Simulation summary

Formula & Symmetry & System & Method & Remark & Result \\
\hline
PtBiSb & P213 & neutral Sb-on-Bi antisite, 24-atom cell & r2SCAN & - & density of states within about 0.4 eV of the Fermi energy 0.235 states/eV per atom \\
Sn2GeSi & P6_3mc, no. 186 & neutral silicon-on-tin antisite (next to 1 Si and 3 Sn), 32-atom supercell & PBEsol & - & density of states within about 0.4 eV of the Fermi energy 0.241 states/eV per atom \\
MgIrP & Pnma & Zn substituting for Mg, 1 in 8 & r2SCAN+SOC & - & density of states within about 0.4 eV of the Fermi energy 0.289 states/eV per atom \\
La5Ga2 & C2/c, no. 15 & - & HSE06 & - & density of states within about 0.4 eV of the Fermi energy 0.906 states/eV per atom \\
Nb2W5C7 & P-6m2, no. 187 & - & rev-vdW-DF2 & - & density of states within about 0.4 eV of the Fermi energy 0.353 states/eV per atom \\
orthorhombic LaTiO3 & Pnma, no. 62 & silver substitutional on titanium, substitution level 1/8 & r2SCAN & - & density of states within about 0.4 eV of the Fermi energy 0.388 states/eV per atom \\
Ir7Zn & Fm-3m, no. 225 & - & LDA & doubtful & density of states within about 0.4 eV of the Fermi energy 0.826 states/eV per atom \\
Ca3InNSb2 & Immm, no. 71 & silicon substitutional on antimony, substitution level 1/10 & LDA & - & density of states within about 0.4 eV of the Fermi energy 0.291 states/eV per atom \\
TaNb2C2 & R-3m, no. 166 & scandium substitutional on niobium, substitution level 1/14 & HSE06 & - & density of states within about 0.4 eV of the Fermi energy 0.264 states/eV per atom \\
Au4Ag4GaSn & C2, no. 5 & - & v2-sregTM & - & density of states within about 0.4 eV of the Fermi energy 0.280 states/eV per atom \\
NpFe2Si2 & I4/mmm, no. 139 & nickel substitutional on iron, substitution level 1/10 & PBEsol & - & density of states within about 0.4 eV of the Fermi energy 1.758 states/eV per atom; spin polarisation near the Fermi level 62.38 %; M_tot per cell 14.56 Bohr magnetons; highest spin magnetic moment among all atomic sites 3.092 Bohr magnetons \\
Hf2Ti3C4 & C2/m, no. 12 & silicon substitutional on carbon (next to 1 Hf and 5 Ti), substitution level 1/12 & r2SCAN & - & density of states within about 0.4 eV of the Fermi energy 0.282 states/eV per atom \\
D022 NbPd3 & I4/mmm, no. 139 & strontium substitutional on niobium, substitution level 1/9 & r2SCAN & - & density of states within about 0.4 eV of the Fermi energy 0.453 states/eV per atom \\
BaAuGe & P2_13, no. 198 & platinum substitutional on gold, with 25% platinum & LDA & - & density of states within about 0.4 eV of the Fermi energy 0.485 states/eV per atom \\
TaPd & P4/nmm & W substituting for Pd, 12.5% W & LDA & - & density of states within about 0.4 eV of the Fermi energy 0.685 states/eV per atom \\
Ti2CoNi2Si4 & P3m1, no. 156 & neutral nickel vacancy (next to 5 Si and 3 Ti), 36-atom supercell & LDA & - & density of states within about 0.4 eV of the Fermi energy 0.394 states/eV per atom \\
BaAg2VS4 & I222, no. 23 & - & r2SCAN & - & density of states within about 0.4 eV of the Fermi energy 0.264 states/eV per atom; spin polarisation near the Fermi level 90.35 %; highest spin magnetic moment among all atomic sites 1.119 Bohr magnetons \\
Mg2NiSi & P63/mmc & (10-10) surface, 10.6 Å film & HSE12s & - & density of states within about 0.4 eV of the Fermi energy 0.289 states/eV per atom \\
La6Cu3Zn10In2Ga9 & P1, no. 1 & intermediate pair & r2SCAN & doubtful: the average over energy may be far from the value at the Fermi level itself, and can even change the other way & density of states within about 0.4 eV of the Fermi energy 0.360 states/eV per atom \\
Zr5TiN6 & C2/m & neutral Zr vacancy (site 3 of 3), 36-atom cell & HSE12s & - & density of states within about 0.4 eV of the Fermi energy 0.261 states/eV per atom \\
TiCoPdGa & I-4m2, no. 119 & neutral cobalt-on-palladium antisite, 32-atom supercell & PBEsol & doubtful: the average over energy may be far from the value at the Fermi level itself, and can even change the other way & density of states within about 0.4 eV of the Fermi energy 0.527 states/eV per atom \\
Y10Sn3Te3 & P-62m & - & PBEsol & - & density of states within about 0.4 eV of the Fermi energy 0.758 states/eV per atom \\
Sc4CNO2 & I4/mmm & - & r2SCAN & - & density of states within about 0.4 eV of the Fermi energy 0.189 states/eV per atom \\
Ni12AlAs3 & P4/mmm, no. 123 & cobalt substitutional on nickel (site 3 of 5), with 8.33% cobalt & LDA & - & density of states within about 0.4 eV of the Fermi energy 0.796 states/eV per atom; M_tot per cell 0.001 Bohr magnetons; highest spin magnetic moment among all atomic sites 0.000 Bohr magnetons \\